First-principles data

4H-SiC, Rh interstitial defect, 4H polytype, charge +1, spin 1, about C3v symmetry, nucleus: C with 4 Si at 1.88 to 1.90 Å, 5.0 Å from the atom with the most spin, mean of 6 alike
functional: HSE06 hybrid DFT
remark: the ground state is unsure
smallest-magnitude principal component of the carbon-13 HFC tensor: 2.85 MHz
¹³C hyperfine tensor eigenvalue with the second-largest absolute value: 2.96 MHz
¹³C hyperfine tensor eigenvalue with the largest absolute value: 3.70 MHz
core contribution to A_iso(¹³C): -0.11 MHz

C (Fd-3m), Cr on C's site, charge 0, spin 1, about Td symmetry, nucleus: C with 4 C at 1.50 to 1.56 Å, 2.57 Å from the atom with the most spin, mean of 12 alike
functional: HSE06 hybrid DFT
smallest-magnitude principal component of the carbon-13 HFC tensor: 11.7 MHz
¹³C hyperfine tensor eigenvalue with the second-largest absolute value: 11.7 MHz
¹³C hyperfine tensor eigenvalue with the largest absolute value: 16.5 MHz
core contribution to A_iso(¹³C): -0.69 MHz